DFT results

With r2SCAN+SOC, we obtain for Tl₂CaCeS₄ (space group P2/m) a SOC-induced valence-band spin splitting of 0.00 meV, an α (VB spin splitting) of 0.00 eV Å, a spin-orbit-induced spin splitting in the conduction band of 0.00 meV and a conduction-band spin-splitting coefficient α of 0.00 eV Å.

With r2SCAN+SOC, we obtain for HgCd2S3 (space group Cc) a SOC-induced valence-band spin splitting of 0.00 meV, an α (VB spin splitting) of 0.09 eV Å and a spin-orbit-induced spin splitting in the conduction band of 0.00 meV.

Calculations on KAsO₃ (space group P2₁2₁2₁) with r2SCAN+SOC yield a SOC-induced valence-band spin splitting of 0.00 meV and a spin-orbit-induced spin splitting in the conduction band of 0.00 meV.

With r2SCAN+SOC, we obtain for Na3Sc2IrO6 (space group C2/m) a SOC-induced valence-band spin splitting of 0.00 meV, an α (VB spin splitting) of 0.00 eV Å, a spin-orbit-induced spin splitting in the conduction band of 0.00 meV and a conduction-band spin-splitting coefficient α of 0.00 eV Å.

Calculations on β-In₂S₃ with r2SCAN+SOC yield a SOC-induced valence-band spin splitting of 0.00 meV, an α (VB spin splitting) of 0.00 eV Å, a spin-orbit-induced spin splitting in the conduction band of 0.00 meV and a conduction-band spin-splitting coefficient α of 0.00 eV Å.

Calculations on CuAsO₂ (space group C2) with r2SCAN+SOC yield a SOC-induced valence-band spin splitting of 4 meV and a spin-orbit-induced spin splitting in the conduction band of 62 meV.

Calculations on C₁₄H₁₃NO₆ (space group P1̄) with r2SCAN+SOC yield a SOC-induced valence-band spin splitting of 0.00 meV, an α (VB spin splitting) of 0.00 eV Å, a spin-orbit-induced spin splitting in the conduction band of 0.00 meV and a conduction-band spin-splitting coefficient α of 0.00 eV Å.

With r2SCAN+SOC, we obtain for C₈H₂₀N₁₀Ni (space group P2₁/c) a SOC-induced valence-band spin splitting of 0.00 meV, an α (VB spin splitting) of 0.00 eV Å, a spin-orbit-induced spin splitting in the conduction band of 0.00 meV and a conduction-band spin-splitting coefficient α of 0.00 eV Å.

Calculations on C20H22B2N2O14 (space group P-1) with r2SCAN+SOC yield a SOC-induced valence-band spin splitting of 0.00 meV, an α (VB spin splitting) of 0.00 eV Å, a spin-orbit-induced spin splitting in the conduction band of 0.00 meV and a conduction-band spin-splitting coefficient α of 0.00 eV Å.

Calculations on Y(NH₃)₅(BH₄)₃ (space group P6₃) with r2SCAN+SOC yield a SOC-induced valence-band spin splitting of 0.00 meV and a spin-orbit-induced spin splitting in the conduction band of 0.00 meV.

Calculations on SrMgOsO₆ (space group P312) with r2SCAN+SOC yield a SOC-induced valence-band spin splitting of 1 meV, a spin-orbit-induced spin splitting in the conduction band of 0.00 meV and a conduction-band spin-splitting coefficient α of 0.09 eV Å.

Calculations on Li(NH3)2Br (space group C2/c) with r2SCAN+SOC yield a SOC-induced valence-band spin splitting of 0.00 meV, an α (VB spin splitting) of 0.00 eV Å, a spin-orbit-induced spin splitting in the conduction band of 0.00 meV and a conduction-band spin-splitting coefficient α of 0.00 eV Å.

With r2SCAN+SOC, we obtain for Rb₃TlTe₄ (space group Immm) a SOC-induced valence-band spin splitting of 0.00 meV, an α (VB spin splitting) of 0.00 eV Å, a spin-orbit-induced spin splitting in the conduction band of 0.00 meV and a conduction-band spin-splitting coefficient α of 0.00 eV Å.

Calculations on K₂BeCl₄ (space group P2₁/m) with r2SCAN+SOC yield a SOC-induced valence-band spin splitting of 0.00 meV, an α (VB spin splitting) of 0.00 eV Å, a spin-orbit-induced spin splitting in the conduction band of 0.00 meV and a conduction-band spin-splitting coefficient α of 0.00 eV Å.

With r2SCAN+SOC, we obtain for TlAgSnF₆ (space group P312) a SOC-induced valence-band spin splitting of 60 meV, a spin-orbit-induced spin splitting in the conduction band of 0.00 meV and a conduction-band spin-splitting coefficient α of 0.06 eV Å.

With r2SCAN+SOC, we obtain for CsNaLiBr₃ (space group Cmcm) a SOC-induced valence-band spin splitting of 0.00 meV, an α (VB spin splitting) of 0.00 eV Å, a spin-orbit-induced spin splitting in the conduction band of 0.00 meV and a conduction-band spin-splitting coefficient α of 0.00 eV Å.